Computed values

| compound | symmetry | theory | unit cell dimension a [Å] | cell parameter along the c axis [Å] |
|---|---|---|---|---|
| ZrRh₅Si | P4/mmm | DFT (r2SCAN) | 3.969 | 6.627 |